First-principles data

[Boltzmann equation in the hybrid HSE06] Sc7In3N2 [Cmmm], temperature: 750 (remark: without scattering by electrons; metallic, and in good metals electrons carry most of the heat; the lattice part leaves out scattering by electrons, so may be too high): average κL at 750 K (HSE06, BTE) = 2.96 W/mK, κL along the lowest-κ direction at 750 K (HSE06, BTE) = 1.85 W/mK, lattice thermal conductivity anisotropy ratio κ_max/κ_min at 750 K (BTE, HSE06) = 1.95
[Boltzmann equation in r2SCAN+U, with V's mass set to 24.3] magnesium vanadium oxide (Mg₄VO₅) [#12], temperature: 300, mass of: V, mass: 24.3 (remark: without scattering by spins): b-axis κL at 300 K (r2SCAN+U, phonon BTE, one element's mass altered) = 39.78 W/mK, lattice thermal conductivity along the c axis at 300 K (BTE, r2SCAN+U, one element's mass altered) = 32.47 W/mK
[r2SCAN] barium vanadium nitride (Ba₂VN₃) [#64]: formation energy from the elements = -1.30 eV atom⁻¹
[r2SCAN+U] lanthanum magnesium molybdenum oxide (La₄MgMo₂O₁₂) [#2]: maximum local moment m_max = 0.50 Bohr magnetons, spontaneous magnetization = 0.00 T, lowest energy among non-FM spin configurations, referenced to FM = -2 meV per magnetic atom